{"compound": "IrRu2Si3", "space_group": "P4/mmm", "system": "(101) slab, 8.4 Å thick", "method": "GGA-PBEsol", "workfunction [eV]": 4.58}
{"compound": "Bi2NiPt", "space_group": "P-3m1", "system": "(11-20) slab, 10.7 Å thick", "method": "HSE", "workfunction [eV]": 4.31}
{"compound": "Mo2P4TaW", "space_group": "P3m1", "system": "(11-20) slab, 4.8 Å thick", "method": "optB88-vdW", "workfunction [eV]": 4.83}
{"compound": "MnAl", "system": "(100) film, about 8 Å thick (on the ordered crystal's own axes), with In for the outermost Al", "method": "HSE", "remark": "doubtful", "workfunction [eV]": 4.41}
{"compound": "B4HfTi", "space_group": "I-4m2", "system": "(100) slab, 9.5 Å thick", "method": "SCAN", "workfunction [eV]": 4.65}
{"compound": "AlRu2Sc3", "space_group": "P4/mmm", "system": "(101) slab, 12.3 Å thick", "method": "HLE17", "workfunction [eV]": 4.05}
{"compound": "BRu", "space_group": "Immm", "system": "(100) slab, 5.8 Å thick", "method": "r²SCAN", "workfunction [eV]": 4.64}
{"compound": "CoNi2Pt", "space_group": "I4/mmm", "system": "(100) slab, 5.4 Å thick", "method": "optB88-vdW", "workfunction [eV]": 4.95}
{"compound": "MoNTa", "space_group": "P4/nmm", "system": "(110) slab, 10.8 Å thick", "method": "GGA-PBEsol", "workfunction [eV]": 3.87}
{"compound": "MnSiSr", "space_group": "P4/nmm", "system": "(100) slab, 5.9 Å thick", "method": "GGA-PBEsol", "workfunction [eV]": 2.85}
{"compound": "TiW4", "space_group": "I4/m", "system": "(110) slab, 14.9 Å thick", "method": "r2SCAN+rVV10", "workfunction [eV]": 4.16}
{"compound": "Al2CuNi", "space_group": "Fm-3m", "system": "(110) slab, 10.3 Å thick", "method": "HSE", "remark": "doubtful", "workfunction [eV]": 4.71}
{"compound": "NbPtCu", "system": "(11-20) film, about 9 Å thick", "method": "HSE", "workfunction [eV]": 4.67}
{"compound": "TiW3", "space_group": "Fm-3m", "system": "(110) slab, 11.1 Å thick", "method": "mBEEF", "workfunction [eV]": 4.74}
{"compound": "MgTiCuIn", "space_group": "P4mm", "system": "(110) surface, 4.3 Å film", "method": "r2SCAN+rVV10", "workfunction [eV]": 3.94}
{"compound": "Al2Fe5", "space_group": "R-3m", "system": "(10-11) slab, 10.2 Å thick", "method": "HSE", "remark": "doubtful", "workfunction [eV]": 3.91}
{"compound": "CeInPt", "space_group": "P-62m", "system": "(10-10) slab, 13.0 Å thick", "method": "HSE", "workfunction [eV]": 2.98}
{"compound": "C2MgSSc4", "space_group": "P-6m2", "system": "(11-20) slab, 8.4 Å thick", "method": "DFT-LDA", "workfunction [eV]": 3.41}
{"compound": "Rh2SnY", "space_group": "P63/mmc", "system": "(10-10) slab, 3.8 Å thick", "method": "AM05", "workfunction [eV]": 3.10}
{"compound": "Ba5Ca", "space_group": "Amm2", "system": "(010) slab, 4.3 Å thick", "method": "DFT-LDA", "workfunction [eV]": 1.06}
{"compound": "oP10-B4Cr", "system": "(001) slab, 4.2 Å thick", "method": "r2SCAN+rVV10", "workfunction [eV]": 4.90}
{"compound": "CeRh2Sn2", "space_group": "P4/nmm", "system": "(100) surface, 4.4 Å film", "method": "r2SCAN+SOC", "remark": "doubtful", "workfunction [eV]": 3.90}
{"compound": "ZrAuGa", "space_group": "P63mc", "system": "(11-20) surface, 4.4 Å film", "method": "GGA-PBEsol", "workfunction [eV]": 4.55}
{"compound": "AsMnMo", "system": "(110)-cut slab, film thickness ~8 Å, plane indexed on the ordered lattice, Fe replacing the outermost Mn atoms", "method": "GGA-PBEsol", "workfunction [eV]": 4.56}
{"compound": "IrB", "space_group": "P-6m2", "system": "(11-20) surface, 10.6 Å film", "method": "HSE", "workfunction [eV]": 5.43}
{"compound": "MoPdTa2", "space_group": "P4/mmm", "system": "(110) slab, 6.9 Å thick", "method": "r²SCAN", "workfunction [eV]": 4.64}
{"compound": "Mo4V", "space_group": "C2/m", "system": "(100) slab, 6.3 Å thick", "method": "HISS", "workfunction [eV]": 4.09}
{"compound": "HfZrS4", "system": "neutral S vacancy (next to 1 Hf and 2 Zr) in a sheet, 24-atom cell", "method": "r2SCAN+D3(BJ)-ATM", "workfunction [eV]": 4.91}
{"compound": "Al2Ru", "space_group": "I4/mmm", "system": "(001) slab, 4.2 Å thick", "method": "mTASK", "workfunction [eV]": 2.96}
{"compound": "AlIr3V2", "space_group": "P4/mmm", "system": "(110) slab, 3.9 Å thick", "method": "GGA-PBEsol", "workfunction [eV]": 4.88}
{"compound": "Ca4IrPt", "space_group": "C2/c", "system": "(001) surface, 10.5 Å film", "method": "DFT-LDA", "workfunction [eV]": 1.89}
{"compound": "Fe5Si", "space_group": "P-3m1", "system": "(10-10) slab, 6.8 Å thick", "method": "HSE", "remark": "doubtful", "workfunction [eV]": 4.21}